Formula, Space group, Case, Functional, Remark, Result
diamond (carbon), -, "S_C, M_tot = 1 μ_B at q = +1, M_tot = 0 μ_B at q = 0", r2SCAN, -, generalised configuration coordinate offset ΔQ between the +1 and 0 charge states 1.72 amu^½ Å; maximum atomic displacement between charge states +1 and 0 0.17 Å
a C vacancy near the interface of SiO2 on the polar faces of 4H-SiC (model 3), -, "0.7 Å into the 4H-SiC from interface 2, the C face, (000-1), of 4H-SiC against SiO2, at a site bonded to 4 Si", HSE06, one site in one model; the defect moves or rebonds away from this site; includes a wider rearrangement of the stack; not converged with the cell's size; this method missed its lab check; includes rebonding, mass-weighted structural difference between the equilibrium geometries in charge states +2 and 0 10.4 amu^½ Å
interstitial B near the interface of amorphous SiO2 on amorphous InGaZnO4, -, "0.6 Å into the amorphous SiO2 from interface 2, bonded to 3 O at charge +3, bonded to 3 O at charge +1", HSE06, one site in one model; a metastable level; not converged with the cell's size; this method missed its lab check; includes rebonding, mass-weighted structural difference between the equilibrium geometries in charge states +2 and +1 19.5 amu^½ Å
interstitial H near the interface of SiO2 on relaxed Si0.25Ge0.75(001), -, "1.0 Å into the amorphous SiO2 from interface 2, bonded to 1 Ge + 1 Si at charge +1, bonded to 1 Si at charge -1", HSE06, one site in one model; its depth differs with its charge; this method missed its lab check; includes rebonding, mass-weighted structural difference between the equilibrium geometries in charge states +1 and -1 11.3 amu^½ Å
interstitial O near the interface of amorphous HfO2 on amorphous InGa3Zn2O8, -, "0.0 Å into the amorphous HfO2 from interface 2, bonded to 2 O at charge +2, bonded to 2 Hf + 1 In + 1 Zn at charge -2", HSE06, one site in one model; the glass itself may hold the carrier; its depth differs with its charge; this method missed its lab check; includes rebonding, mass-weighted structural difference between the equilibrium geometries in charge states +2 and +1 11.0 amu^½ Å
beta-Si3N4, P63/m, "Hf on Si's site next to interstitial O, net spin 1 μB at charge -1 and 0 μB at charge -2, in a metastable form at charge -1", HSE06, one charge is never the lowest (negative U), generalised configuration coordinate offset ΔQ between the -1 and -2 charge states 1.48 amu^½ Å; maximum atomic displacement between charge states -1 and -2 0.12 Å
arsenic vacancy (V_As) in the vicinity of the HfO₂/GaAs(110) interface, -, "site 0.9 Å inside GaAs from interface 1, where the upper (110) face of GaAs meets HfO₂, with 3 Ga and 1 Hf nearest neighbours", HSE06, one site in one model; includes a wider rearrangement of the stack; the defect moves or rebonds away from this site; not converged with the cell's size; this method missed its lab check; includes rebonding, mass-weighted structural difference between the equilibrium geometries in charge states -1 and -3 13.8 amu^½ Å
CuAu-I ordered In₀.₅Ga₀.₅As, -, "Ru_Ga, M_tot = 0 μ_B at q = +1, M_tot = 1 μ_B at q = 0", r2SCAN, one charge would lose its carrier to a band, generalised configuration coordinate offset ΔQ between the +1 and 0 charge states 2.88 amu^½ Å; maximum atomic displacement between charge states +1 and 0 0.12 Å
wurtzite AlN, P63mc, "S on N's site next to a vacancy of Al, net spin 3 μB at charge +1 and 2 μB at charge 0", r2SCAN, the spin is unsure, generalised configuration coordinate offset ΔQ between the +1 and 0 charge states 1.10 amu^½ Å; maximum atomic displacement between charge states +1 and 0 0.09 Å
wurtzite zinc monoxide, -, "C_O, μ_tot(q = +3) = 1 μB, μ_tot(q = +2) = 0 μB, q = +3 in a metastable atomic configuration", HISS, one charge is never the lowest (negative U), generalised configuration coordinate offset ΔQ between the +3 and +2 charge states 6.07 amu^½ Å; maximum atomic displacement between charge states +3 and +2 0.35 Å
low quartz (silicon(IV) oxide), -, "(V_O–Al_Si) defect complex, μ_tot(q = +1) = 0 μB, μ_tot(q = 0) = 1 μB, q = 0 in a metastable atomic configuration", HSE06, one charge is never the lowest (negative U), generalised configuration coordinate offset ΔQ between the +1 and 0 charge states 4.02 amu^½ Å; maximum atomic displacement between charge states +1 and 0 0.65 Å
4H-carborundum, -, "(Cl_C–As_Si) defect complex, hh configuration (C at an h site, Si at an h site), magnetic moment 0 μB in charge state 0 and 1 μB in charge state -1", DD-r2SCAN, depends on the cell's size, generalised configuration coordinate offset ΔQ between the 0 and -1 charge states 1.47 amu^½ Å; maximum atomic displacement between charge states 0 and -1 0.25 Å